Calculated properties

| crystal | space group | functional | remark | conduction-band effective mass [m₀] |
|---|---|---|---|---|
| Ca3Zr2TiN6 | C2/m | PBEsol | doubtful: the gap is so narrow that the bands may be inverted | 0.24 |
| RbGeH3 | P2_1/m | PBEsol | doubtful: two programs disagree under PBEsol | 0.85 |